Calculated properties

r²SCAN + spin-orbit coupling run on NaLiTl2Cl8 (I-4) finished: spin splitting ΔEVB = 0.00 meV, CB spin splitting = 0.00 meV
r²SCAN+rVV10 shifted to the HSE06 gap run on C12H14Br2I4N2Pb (P2_1/c) finished: nb(589 nm) = 1.99, refractive index at 589 nm at 30° to the c axis = 2.14, n (λ = 589 nm, E at 40° to a) = 2.22
r²SCAN+rVV10 run on Zn3AsICl2 (Pm) finished: electron effective mass along b = 0.22 m0, electron effective mass m* along a direction tilted 2° from the reciprocal axis a* = 0.23 m0, electron effective mass at 2° from the c axis = 0.30 m0
r2SCAN meta-GGA run on Fe2CoIr5 (I4/mmm) finished: intraband plasma frequency = 4.06 eV, r.m.s. Fermi speed = 3.00 ×10⁵ m/s, resistivity–mean free path product (ρλ) = 10.1 ×10⁻¹⁶ Ω m², min. plasma freq. = 3.44 eV, max. plasma freq. = 4.34 eV, ρ × λ (best axis) = 9.31 ×10⁻¹⁶ Ω m²
r2SCAN meta-GGA run on La2CoNi (Amm2) finished: lanthanum 5d density of states at the Fermi energy per eV per lanthanum atom = 0.67, lanthanum 4f density of states at the Fermi energy per eV per lanthanum atom = 0.066, cobalt 3d density of states at the Fermi energy per eV per cobalt atom = 0.44, nickel 3d density of states at the Fermi energy per eV per nickel atom = 0.27
r²SCAN+U shifted to the HSE06 gap run on Ba2CrNbO6 (P63/mmc) finished: refractive index for 589 nm light polarised normal to the c axis = 2.26, refractive index along the c axis at 589 nm = 2.30
r2SCAN meta-GGA run on Li2La3Pb4 (C2/m) finished: ε2 at 0.5 eV excluding the intraband (Drude) term = 31, ε2 at 0.75 eV excluding the intraband (Drude) term = 19, ε2 at 1 eV excluding the intraband (Drude) term = 19, ε2 at 1.25 eV excluding the intraband (Drude) term = 21, ε2 at 1.5 eV excluding the intraband (Drude) term = 23, ε2 at 2 eV excluding the intraband (Drude) term = 18
r2SCAN meta-GGA run on Fe6IrGe (P4/mmm) finished: computed band gap = 0.0 eV
r2SCAN meta-GGA run on CaFeNiP2 (I-4m2) finished: calcium 3d density of states at the Fermi energy per eV per calcium atom = 0.23, iron 3d density of states at the Fermi energy per eV per iron atom = 0.65, nickel 3d density of states at the Fermi energy per eV per nickel atom = 0.33, phosphorus 3p density of states at the Fermi energy per eV per phosphorus atom = 0.18
r2SCAN meta-GGA run on ZrCu6Si2 (P4/mmm) finished: smallest silicon–silicon separation d_min = 2.30 Å, shortest Cu–Si bond length = 2.31 Å, smallest copper–copper separation d_min = 2.53 Å, shortest Zr–Si bond length = 2.88 Å
r2SCAN meta-GGA run on Y3ScAl8 (P3m1) finished: atomic volume = 20 Å³/atom
r2SCAN meta-GGA run on Sr2Au3Zn (Fmmm) finished: ε2 at 0.5 eV excluding the intraband (Drude) term = 34, ε2 at 0.75 eV excluding the intraband (Drude) term = 14, ε2 at 1 eV excluding the intraband (Drude) term = 8.1, ε2 at 1.25 eV excluding the intraband (Drude) term = 6.6, ε2 at 1.5 eV excluding the intraband (Drude) term = 13, ε2 at 2 eV excluding the intraband (Drude) term = 12
r2SCAN meta-GGA run on AuZn2Sn (Cm) finished: shortest Au–Zn bond length = 2.63 Å, shortest Zn–Sn bond length = 2.77 Å
r²SCAN+rVV10 run on K2CdGeSe4 (I-42m) finished: ab-plane hole mass = 1.0 m0, hole mass parallel to the c-axis = 1.4 m0
r2SCAN meta-GGA run on Sc6Ni5Ga (Cmmm) finished: real dielectric function ε1(633 nm) = 1.4, Im(ε) at 633 nm = 7.4
HSE06 hybrid DFT run on TiNbO4 (Cm) finished: computed band gap = 0.8 eV